Calculations on a sheet of SnGeSe2 with PET-OMAD-S (machine-learned potential) yield a lowest optical phonon at the zone centre (negative if imaginary) of 59.36 cm⁻¹.
With DFT-LDA, we obtain for tetragonal Sn2SrCaO6 [P4/mmm, no. 123] a lowest optical phonon at the zone centre (negative if imaginary) of -136.7 cm⁻¹.